DFT results

CoInF6 [P-1] by r2SCAN+U => log moment slope with log volume -0.02, hydrostatic bulk modulus 24.9 GPa
orthorhombic ZrCrCo [Amm2] by r2SCAN => log moment slope with log volume 2.70, hydrostatic bulk modulus 105 GPa
Ni3Pt4Sn [I4/mmm] by r2SCAN => log moment slope with log volume 1.68, hydrostatic bulk modulus 215 GPa
ScV4Ru5 [P4/mmm] by r2SCAN => log moment slope with log volume 5.23, hydrostatic bulk modulus 223 GPa